Calculated properties

formula; symmetry; method; mass per unit volume [g cm⁻³]; energy relative to competing phases [meV per atom]; crystal binding energy relative to isolated atoms [eV per atom]
KLiZnO2; C2/m; r²SCAN+rVV10; 3.82; -31; 3.72